Simulation summary

low-density non-crystalline InGaZnO$_{4}$ (mass density 4.75 g/cm³), In atom (neighbours O at 2.09, 2.09, 2.13 and 2.13 Å; nearest metal Zn at 3.16 Å; 1.95 Å from the defect) at an O vacancy (charge +1; the missing O was bonded to 2 In and 1 Ga; nearest metals Ga at 1.7 Å, In at 2.0 Å, In at 2.3 Å, Ga at 3.3 Å and Zn at 3.8 Å); HSE06 on r2SCAN geometries (remark: a learned potential made the glass; this form is never the stable one in HSE06); s-like net spin within the atom's PAW radius: 0.043 electrons; atomic p spin population (PAW sphere): 0.031 electrons; n$_{d}$↑ − n$_{d}$↓ in the atom's PAW sphere: 0.011 electrons
CHCN* → CH* + CN* on Si-terminated NiSi$_{2}$(111); harmonic transition-state theory on optB88-vdW//rev-vdW-DF2 (remark: the same calculation in rev-vdW-DF2 missed its lab check on barriers); log10(k$_{f}$/s⁻¹) at 200 °C: -5.4; log10(k$_{f}$/s⁻¹) at 300 °C: -2.2; log10(k$_{f}$/s⁻¹) at 400 °C: 0.1; log10 of the reverse rate constant in s⁻¹ at 300 °C, per site at unit coverages: 3.4
reaction Ru(PhEt)(chd)* → Ru(chd)* + PhEt* on Ru(10-15), PhEt: ethylbenzene, chd: 1,3-cyclohexadiene; harmonic transition-state theory on r2SCAN+rVV10//rev-vdW-DF2 (remark: the same calculation in rev-vdW-DF2 missed its lab check on barriers; a bond is so stretched that an adsorbate may be little more than its pieces; the barrier may be too low, as DFT didn't follow the whole path); log10(k$_{f}$/s⁻¹) at 200 °C: 11.2; log10(k$_{f}$/s⁻¹) at 300 °C: 11.5; log10(k$_{f}$/s⁻¹) at 400 °C: 11.8
NH3 adsorbed on bare Ta(110), coverage 0.81 per nm², intact; r2SCAN+rVV10; d$_{min}$(N_ads-Ta_surf): 2.29 Å; largest change in N-H bond length on adsorption: 0.004 Å
substrate-free 1L-GaS with one adsorbed F atom; r2SCAN+rVV10 (remark: the same atoms are lower as another defect; not checked against measurements); binding energy of the free neutral atom to the sheet (positive if bound): 2.41 eV
diamond cubic silicon [#227], Te at a substitutional site neighboring C at an interstitial site (Te$_\text{Si}$–C$_\text{i}$), charge +2, C1 symmetry, local vibrational mode: the 2nd highest of 5; RPBE at r2SCAN's lattice; harmonic mode frequency ω (64-site supercell, Brillouin zone sampled at one point): 712 cm-1
Bi at the coincidence interface of Cu(111) with two sheets of graphene, one solute atom per 0.66 nm², matched at 12:13 surface cells, rotated by 16.1°, graphene strained by -1.5% and -1.5%; r2SCAN+rVV10 (remark: the same calculation in r2SCAN missed its lab check; an idealized interface, with no sites tried inside the graphene); Rice-Wang work-of-separation change ΔW$_{sep}$ per segregated atom ending up on the exposed graphene (positive if strengthening): 2.70 eV; change in the work of separation per area (solute on the graphene fracture surface): 0.66 J/m²
the aqueous conversion of [Cu(C3H3NS)(H2O)3]⁺ (distorted tetrahedral, singlet, ligand bound by 1 ring N) to [Cu(C3H3NS)(H2O)]⁺ (linear, singlet, ligand bound by 1 ring N), balanced by liquid water; ligand, in any protonation state: thiazole; r2SCAN-D4/SMD//B3LYP-D4 with no outer waters (remark: not checked against measurements); standard-state Gibbs free energy change (25 °C): -3.0 kJ/mol